LDA run on Ti3Sn (space group Pm-3m), -2.4% biaxial strain in the (110) plane finished: V/N = 16.4 A^3/atom